Computed values

WPtCd [P4/nmm, #129], (001)-plane biaxial strain: +3% by MACE-MPA-0 (machine-learned potential) → E(ε) − E(0) 21.86 meV atom⁻¹, mean biaxial stress (tension positive) 6.107 GPa
Sc2O2ClI [P4mm] by HSE → theoretical smallest valence-to-conduction band gap at the same k-point 3.810 eV